* amorphous InGaZnO4 (cooled at 3 K/ps), Ga atom (bonded to 4 O; 3.35 Å from the defect) at an O vacancy holding one H (charge -1; as H on metal; the missing O was bonded to 2 In, 1 Ga and 1 Zn; nearest metals In at 1.3 Å, In at 2.1 Å, Ga at 2.3 Å, Zn at 2.7 Å and Ga at 3.4 Å): DFT-r2SCAN (remark: not checked against measurements; a learned potential made the glass; metals trap two of the electrons, and in HSE06 such forms are almost never as stable as charge +1; without the cell's charged background, about 0.2 eV higher per unit of positive charge; with the core hole its sign may differ) initial-state gallium 1s core-electron binding energy minus its mean value in the film without defects 0.24 eV, Ga 1s binding energy shift without final-state effects, relative to the same atom in the absence of the defect 0.24 eV
* non-crystalline Ga-Zn oxide of metal composition Ga:Zn = 5:1, Ga atom (bonded to 5 O; 2.41 Å from the defect) at interstitial H (charge -1; as a hydroxyl; nearest metals Ga at 2.4 Å, Ga at 2.4 Å, Zn at 2.9 Å, Ga at 2.9 Å and Ga at 3.3 Å): DFT-r2SCAN (remark: not checked against measurements; a learned potential made the glass; metals trap two of the electrons, and in HSE06 such forms are almost never as stable as charge +1; without the cell's charged background, about 0.2 eV higher per unit of positive charge; with the core hole its sign may differ) initial-state gallium 1s core-electron binding energy minus its mean value in the film without defects 0.34 eV, Ga 1s binding energy shift without final-state effects, relative to the same atom in the absence of the defect 0.74 eV
* non-crystalline Ga-Zn oxide of metal composition Ga:Zn = 1:1, Ga atom (bonded to 4 O and 1 H; to 4 O without the defect; 1.73 Å from the defect) at an O vacancy holding two H (charge 0; as two H on metals; the missing O was bonded to 2 Ga and 1 Zn; nearest metals Ga at 1.8 Å, Zn at 1.9 Å, Ga at 2.2 Å, Zn at 3.2 Å and Ga at 3.2 Å): DFT-r2SCAN (remark: not checked against measurements; a learned potential made the glass; with the core hole its sign may differ) initial-state gallium 1s core-electron binding energy minus its mean value in the film without defects -0.42 eV, Ga 1s binding energy shift without final-state effects, relative to the same atom in the absence of the defect -0.22 eV
* non-crystalline In-Ga oxide of metal composition In:Ga = 1:1, Ga atom (bonded to 4 O; 3.90 Å from the defect) at an O vacancy holding two H (charge 0; as two H on metals; the missing O was bonded to 2 In and 1 Ga; nearest metals Ga at 1.9 Å, In at 2.1 Å, In at 2.2 Å, Ga at 3.6 Å and In at 3.7 Å): DFT-r2SCAN (remark: not checked against measurements; a learned potential made the glass; with the core hole its sign may differ) initial-state gallium 1s core-electron binding energy minus its mean value in the film without defects 0.29 eV, Ga 1s binding energy shift without final-state effects, relative to the same atom in the absence of the defect -0.01 eV
* amorphous multicomponent oxide with In, Ga and Zn cations in a mole ratio of 10:1:1, Ga atom (bonded to 5 O; to 4 O without the defect; 3.84 Å from the defect) at interstitial H (charge -1; as H on metal; nearest metals In at 1.8 Å, In at 2.1 Å, In at 2.8 Å, In at 2.8 Å and In at 2.8 Å): DFT-r2SCAN (remark: not checked against measurements; a learned potential made the glass; usually not the lowest form at this charge; without the cell's charged background, about 0.2 eV higher per unit of positive charge; with the core hole its sign may differ) initial-state gallium 1s core-electron binding energy minus its mean value in the film without defects -0.27 eV, Ga 1s binding energy shift without final-state effects, relative to the same atom in the absence of the defect -0.30 eV
* amorphous In-Ga-Zn oxide (In:Ga:Zn = 1:3:2), Ga atom (bonded to 4 O; 3.37 Å from the defect) at an O vacancy holding one H (charge -1; as H on metal; the missing O was bonded to 1 Ga and 3 Zn; nearest metals Ga at 1.6 Å, Zn at 1.6 Å, Ga at 2.0 Å, Ga at 3.2 Å and Ga at 3.3 Å): DFT-r2SCAN (remark: not checked against measurements; a learned potential made the glass; it may ionize in a larger cell; metals trap two of the electrons, and in HSE06 such forms are almost never as stable as charge +1; without the cell's charged background, about 0.2 eV higher per unit of positive charge; with the core hole its sign may differ) initial-state gallium 1s core-electron binding energy minus its mean value in the film without defects -0.20 eV, Ga 1s binding energy shift without final-state effects, relative to the same atom in the absence of the defect 0.04 eV
* amorphous multicomponent oxide with In, Ga and Zn cations in a mole ratio of 2:1:1, Ga atom (bonded to 4 O; 3.37 Å from the defect) at an O vacancy holding one H (charge +1; as H on metal; the missing O was bonded to 1 Ga and 2 Zn; nearest metals Ga at 1.9 Å, Zn at 2.0 Å, Zn at 2.8 Å, Zn at 3.0 Å and Zn at 3.3 Å): DFT-r2SCAN (remark: not checked against measurements; a learned potential made the glass; without the cell's charged background, about 0.2 eV higher per unit of positive charge; with the core hole its sign may differ) initial-state gallium 1s core-electron binding energy minus its mean value in the film without defects -0.15 eV, Ga 1s binding energy shift without final-state effects, relative to the same atom in the absence of the defect 0.09 eV
* non-crystalline In-Ga oxide of metal composition In:Ga = 1:2, Ga atom (bonded to 4 O; 3.27 Å from the defect) at interstitial H (charge -1; as H on metal; nearest metals Ga at 1.5 Å, Ga at 2.1 Å, In at 2.8 Å, Ga at 2.8 Å and In at 2.9 Å): DFT-r2SCAN (remark: not checked against measurements; a learned potential made the glass; usually not the lowest form at this charge; without the cell's charged background, about 0.2 eV higher per unit of positive charge; with the core hole its sign may differ) initial-state gallium 1s core-electron binding energy minus its mean value in the film without defects 0.22 eV, Ga 1s binding energy shift without final-state effects, relative to the same atom in the absence of the defect 0.11 eV
* non-crystalline In-Ga oxide of metal composition In:Ga = 1:5, Ga atom (bonded to 5 O; to 6 O without the defect; 3.72 Å from the defect) at interstitial H (charge -1; as H on metal; nearest metals Ga at 1.5 Å, Ga at 2.5 Å, In at 2.5 Å, Ga at 3.0 Å and Ga at 3.2 Å): DFT-r2SCAN (remark: not checked against measurements; a learned potential made the glass; usually not the lowest form at this charge; includes a lasting rearrangement of the glass; without the cell's charged background, about 0.2 eV higher per unit of positive charge; with the core hole its sign may differ) initial-state gallium 1s core-electron binding energy minus its mean value in the film without defects 0.40 eV, Ga 1s binding energy shift without final-state effects, relative to the same atom in the absence of the defect 0.09 eV
* amorphous Ga2O3, Ga atom (bonded to 4 O and 1 H; to 4 O without the defect; 1.65 Å from the defect) at interstitial H (charge -1; as H on metal; nearest metals Ga at 1.6 Å, Ga at 1.7 Å, Ga at 2.5 Å, Ga at 2.6 Å and Ga at 3.2 Å): DFT-r2SCAN (remark: not checked against measurements; a learned potential made the glass; usually not the lowest form at this charge; without the cell's charged background, about 0.2 eV higher per unit of positive charge; with the core hole its sign may differ) initial-state gallium 1s core-electron binding energy minus its mean value in the film without defects -0.04 eV, Ga 1s binding energy shift without final-state effects, relative to the same atom in the absence of the defect -0.25 eV
* amorphous multicomponent oxide with In, Ga and Zn cations in a mole ratio of 1:2:1, Ga atom (bonded to 5 O; to 4 O without the defect; 2.85 Å from the defect) at an O vacancy holding one H (charge +1; as H on metal; the missing O was bonded to 1 In and 2 Ga; nearest metals Ga at 1.9 Å, In at 2.0 Å, Ga at 2.9 Å, In at 3.1 Å and Zn at 3.3 Å): DFT-r2SCAN (remark: not checked against measurements; a learned potential made the glass; includes a lasting rearrangement of the glass; without the cell's charged background, about 0.2 eV higher per unit of positive charge; with the core hole its sign may differ) initial-state gallium 1s core-electron binding energy minus its mean value in the film without defects 0.53 eV, Ga 1s binding energy shift without final-state effects, relative to the same atom in the absence of the defect 0.21 eV
* amorphous multicomponent oxide with In, Ga and Zn cations in a mole ratio of 1:4:1, Ga atom (bonded to 5 O; 3.74 Å from the defect) at an O vacancy (charge 0; the missing O was bonded to 1 In and 2 Ga; nearest metals Ga at 1.3 Å, Ga at 1.6 Å, In at 2.2 Å, In at 3.4 Å and Ga at 3.4 Å): DFT-r2SCAN (remark: not checked against measurements; a learned potential made the glass; with the core hole its sign may differ) initial-state gallium 1s core-electron binding energy minus its mean value in the film without defects -0.04 eV, Ga 1s binding energy shift without final-state effects, relative to the same atom in the absence of the defect -0.23 eV
* amorphous multicomponent oxide with In, Ga and Zn cations in a mole ratio of 2:2:1, Ga atom (bonded to 5 O; 2.70 Å from the defect) at interstitial H (charge -1; as a hydroxyl; nearest metals Zn at 2.3 Å, Zn at 2.4 Å, Ga at 2.7 Å, Zn at 2.7 Å and Ga at 2.7 Å): DFT-r2SCAN (remark: not checked against measurements; a learned potential made the glass; the structure isn't a minimum in HSE06; metals trap two of the electrons, and in HSE06 such forms are almost never as stable as charge +1; without the cell's charged background, about 0.2 eV higher per unit of positive charge; with the core hole its sign may differ) initial-state gallium 1s core-electron binding energy minus its mean value in the film without defects -0.03 eV, Ga 1s binding energy shift without final-state effects, relative to the same atom in the absence of the defect 0.07 eV
* amorphous In-Ga-Zn oxide (In:Ga:Zn = 1:1:2), Ga atom (bonded to 4 O; 3.97 Å from the defect) at interstitial H (charge +1; as a hydroxyl; nearest metals Ga at 2.4 Å, Zn at 2.5 Å, Ga at 3.2 Å, In at 3.3 Å and In at 3.6 Å): DFT-r2SCAN (remark: not checked against measurements; a learned potential made the glass; without the cell's charged background, about 0.2 eV higher per unit of positive charge; with the core hole its sign may differ) initial-state gallium 1s core-electron binding energy minus its mean value in the film without defects -0.31 eV, Ga 1s binding energy shift without final-state effects, relative to the same atom in the absence of the defect 0.02 eV
* amorphous In-Ga-Zn oxide (In:Ga:Zn = 2:1:3), Ga atom (bonded to 5 O; to 4 O without the defect; 3.98 Å from the defect) at an O vacancy (charge +2; the missing O was bonded to 1 In and 2 Zn; nearest metals Zn at 2.2 Å, Zn at 2.3 Å, In at 2.4 Å, Zn at 3.1 Å and In at 3.1 Å): DFT-r2SCAN (remark: not checked against measurements; a learned potential made the glass; without the cell's charged background, about 0.2 eV higher per unit of positive charge; with the core hole its sign may differ) initial-state gallium 1s core-electron binding energy minus its mean value in the film without defects -0.34 eV, Ga 1s binding energy shift without final-state effects, relative to the same atom in the absence of the defect -0.15 eV
* amorphous multicomponent oxide with In, Ga and Zn cations in a mole ratio of 4:2:3, Ga atom (bonded to 5 O; 2.95 Å from the defect) at an O vacancy holding two H (charge 0; as two H on metals; the missing O was bonded to 3 In and 1 Zn; nearest metals Zn at 2.1 Å, In at 2.2 Å, In at 2.3 Å, In at 2.5 Å and Zn at 3.1 Å): DFT-r2SCAN (remark: not checked against measurements; a learned potential made the glass; with the core hole its sign may differ) initial-state gallium 1s core-electron binding energy minus its mean value in the film without defects 0.36 eV, Ga 1s binding energy shift without final-state effects, relative to the same atom in the absence of the defect 0.19 eV
* non-crystalline In-Ga oxide of metal composition In:Ga = 3:1, Ga atom (bonded to 4 O; 3.51 Å from the defect) at an O vacancy holding two H (charge +2; as one H on metal and a hydroxyl; the missing O was bonded to 1 In and 2 Ga; nearest metals In at 1.8 Å, Ga at 1.8 Å, Ga at 2.7 Å, Ga at 2.9 Å and Ga at 3.5 Å): DFT-r2SCAN (remark: not checked against measurements; a learned potential made the glass; without the cell's charged background, about 0.2 eV higher per unit of positive charge; with the core hole its sign may differ) initial-state gallium 1s core-electron binding energy minus its mean value in the film without defects 0.19 eV, Ga 1s binding energy shift without final-state effects, relative to the same atom in the absence of the defect 0.11 eV
* non-crystalline Ga-Zn oxide of metal composition Ga:Zn = 1:2, Ga atom (bonded to 5 O; 3.50 Å from the defect) at interstitial H (charge -1; as H on metal; nearest metals Ga at 1.6 Å, Zn at 1.8 Å, Zn at 2.8 Å, Ga at 2.9 Å and Ga at 2.9 Å): DFT-r2SCAN (remark: not checked against measurements; a learned potential made the glass; usually not the lowest form at this charge; without the cell's charged background, about 0.2 eV higher per unit of positive charge; with the core hole its sign may differ) initial-state gallium 1s core-electron binding energy minus its mean value in the film without defects 0.16 eV, Ga 1s binding energy shift without final-state effects, relative to the same atom in the absence of the defect 0.01 eV
* non-crystalline Ga-Zn oxide of metal composition Ga:Zn = 2:1, Ga atom (bonded to 4 O and 1 H; to 5 O without the defect; 1.87 Å from the defect) at an O vacancy holding one H (charge +1; as H on metal; the missing O was bonded to 3 Ga; nearest metals Ga at 1.8 Å, Ga at 2.0 Å, Ga at 2.3 Å, Ga at 3.3 Å and Zn at 3.4 Å): DFT-r2SCAN (remark: not checked against measurements; a learned potential made the glass; without the cell's charged background, about 0.2 eV higher per unit of positive charge; with the core hole its sign may differ) initial-state gallium 1s core-electron binding energy minus its mean value in the film without defects 0.63 eV, Ga 1s binding energy shift without final-state effects, relative to the same atom in the absence of the defect 0.67 eV
* amorphous multicomponent oxide with In, Ga and Zn cations in a mole ratio of 3:1:1, Ga atom (bonded to 4 O; 2.35 Å from the defect) at an O vacancy holding two H (charge +2; as one H on metal and a hydroxyl; the missing O was bonded to 3 In and 1 Ga; nearest metals Ga at 1.7 Å, In at 2.3 Å, In at 2.6 Å, In at 2.9 Å and In at 3.3 Å): DFT-r2SCAN (remark: not checked against measurements; a learned potential made the glass; without the cell's charged background, about 0.2 eV higher per unit of positive charge; with the core hole its sign may differ) initial-state gallium 1s core-electron binding energy minus its mean value in the film without defects 0.04 eV, Ga 1s binding energy shift without final-state effects, relative to the same atom in the absence of the defect 0.24 eV
* amorphous In-Ga-Zn oxide (In:Ga:Zn = 1:1:4), Ga atom (bonded to 4 O; 3.97 Å from the defect) at an O vacancy (charge +2; the missing O was bonded to 1 In, 1 Ga and 1 Zn; nearest metals Ga at 1.9 Å, In at 2.1 Å, Zn at 2.3 Å, Zn at 3.2 Å and Zn at 3.3 Å): DFT-r2SCAN (remark: not checked against measurements; a learned potential made the glass; includes a lasting rearrangement of the glass; without the cell's charged background, about 0.2 eV higher per unit of positive charge; with the core hole its sign may differ) initial-state gallium 1s core-electron binding energy minus its mean value in the film without defects -0.19 eV, Ga 1s binding energy shift without final-state effects, relative to the same atom in the absence of the defect -0.10 eV
* amorphous In-Ga-Zn oxide (In:Ga:Zn = 2:3:1), Ga atom (bonded to 4 O; 3.35 Å from the defect) at interstitial H (charge +1; as a hydroxyl; nearest metals Ga at 2.6 Å, Zn at 2.6 Å, Ga at 2.6 Å, Ga at 2.9 Å and Ga at 3.3 Å): DFT-r2SCAN (remark: not checked against measurements; a learned potential made the glass; without the cell's charged background, about 0.2 eV higher per unit of positive charge; with the core hole its sign may differ) initial-state gallium 1s core-electron binding energy minus its mean value in the film without defects 0.06 eV, Ga 1s binding energy shift without final-state effects, relative to the same atom in the absence of the defect 0.24 eV